{"compound": "orthorhombic CrNiRb3O4", "space_group": "Cmcm, no. 63", "method": "PBE+U", "unit-cell edge length a [Å]": 6.477, "b-axis lattice constant [Å]": 9.854, "c-axis length [Å]": 11.16}
{"compound": "Ba3ZnP2S", "space_group": "P4/mmm", "method": "PBEsol", "computed VBM–CBM gap [eV]": 0.23}
{"compound": "MoHfS4", "system": "two-dimensional (2D) nanosheet", "method": "r²SCAN", "WF [eV]": 6.33}
{"compound": "CdZn3SSe3", "space_group": "R3m", "system": "-1% uniaxial strain along [1-100]", "method": "revTPSS", "hole effective mass (harmonic mean over directions) [m_e]": 0.292}